Calculated properties

We ran DFT (PBEsol) on the (105) surface of BaCr₂As₂ (I4/mmm, No. 139) and found that its surface energy is 0.97 J/m².

When the (100) surface of Pt₁₂Si₅ (P4/n, No. 85) is calculated with r2SCAN meta-GGA, the surface energy is 1.32 J/m².

When the (210) surface of YAsTe (Pnma) is calculated with r2SCAN meta-GGA, the surface energy is 0.75 J/m².

When the (210) surface of AuGa (Pnma) is calculated with DFT (PBEsol), the surface energy is 0.93 J/m².

We ran r²SCAN+rVV10 on the (0001) surface of Sb₄As₂Se₃ (P3̄m1, No. 164) and found that its surface energy is 0.19 J/m².

We ran r2SCAN meta-GGA on the (105) surface of ThRu₂Si₂ (I4/mmm, No. 139) and found that its surface energy is 1.88 J/m².

When the (110) surface of Ca₂BiO₂(AsO₄) (Cmc2₁, No. 36) is calculated with r²SCAN+rVV10, the surface energy is 0.82 J/m².

When the (100) surface of YAlO3 (Pnma) is calculated with r2SCAN meta-GGA, the surface energy is 1.68 J/m².

We ran r2SCAN meta-GGA on the (101) surface of TaFePd₆ (P4/mmm, No. 123) and found that its surface energy is 2.00 J/m².

When the (411) surface of RhAg₈ (I4/mmm, No. 139) is calculated with r2SCAN meta-GGA, the surface energy is 1.10 J/m².

When the (101) surface of LiCuIn₂Se₄ (I4̄, No. 82) is calculated with r2SCAN meta-GGA, the surface energy is 0.43 J/m².

We ran r2SCAN meta-GGA on the (110) surface of L12 TiCo₃ and found that its surface energy is 2.69 J/m².

When the (011) surface of NaHoCl4 (P-1) is calculated with r²SCAN+rVV10, the surface energy is 0.26 J/m².

We ran r2SCAN meta-GGA on the (101) surface of Li₅PS (P4/mmm, No. 123) (remark: may be polar) and found that its surface energy is 0.67 J/m².

When the (310) surface of tetragonal zircon BiVO4 (I41/amd) is calculated with r2SCAN meta-GGA, the surface energy is 0.46 J/m².

We ran r2SCAN meta-GGA on the (112̄1) surface of NdCoZn₄ (P6̄m2, No. 187) and found that its surface energy is 1.25 J/m².

We ran r2SCAN meta-GGA on the (120) surface of MnFe₃Al (P2₁/c, No. 14) and found that its surface energy is 2.15 J/m².

When the (010) surface of TiSn₂ (Fddd, No. 70) is calculated with r2SCAN meta-GGA, the surface energy is 0.93 J/m².

When the (331) surface of Cd4TeSe3 (P-43m) is calculated with r²SCAN+rVV10, the surface energy is 0.54 J/m².

When the (210) surface of LiPrSb (Pnma) is calculated with r2SCAN meta-GGA, the surface energy is 0.79 J/m².

When the (210) surface of A15 Nb₃Ir is calculated with r2SCAN meta-GGA, the surface energy is 2.82 J/m².

When the (311) surface of ordered Ge₀.₁₂₅Si₀.₈₇₅ (P4̄3m, No. 215) is calculated with r²SCAN+rVV10, the surface energy is 1.58 J/m².

We ran r2SCAN meta-GGA on the (0001) surface of Ba2O(OH)2 (R-3m) and found that its surface energy is 0.09 J/m².

We ran r²SCAN+rVV10 on the (101) surface of AuInI₄ (I4̄, No. 82) and found that its surface energy is 0.16 J/m².

When the (101̄4) surface of yttrium borate (R3̄c, No. 167) is calculated with r2SCAN meta-GGA, the surface energy is 0.92 J/m².

We ran r2SCAN meta-GGA on the (021) surface of Ta3NiB3 (Cmcm) (no spin) and found that its surface energy is 3.68 J/m².

We ran r²SCAN+rVV10 on the (101) surface of delta-aluminum hydroxide and found that its surface energy is 1.13 J/m².

When the (111̄) surface of Ag₃P₁₁ (Cm, No. 8) is calculated with r2SCAN meta-GGA (remark: may be polar), the surface energy is 0.49 J/m².

We ran r2SCAN meta-GGA on the (310) surface of MoRu₂ (Cmcm, No. 63) and found that its surface energy is 2.67 J/m².

When the (310) surface of Li2B12H12 (Fm-3) is calculated with r2SCAN meta-GGA (remark: perhaps lowered by a distortion), the surface energy is 0.04 J/m².

We ran r2SCAN meta-GGA on the (112̄0) surface of calcium cyanate (R3c, No. 161) and found that its surface energy is 0.88 J/m².

When the (102) surface of Th₄NiGe₈ (Pmm2, No. 25) (no spin) is calculated with r2SCAN meta-GGA, the surface energy is 1.04 J/m².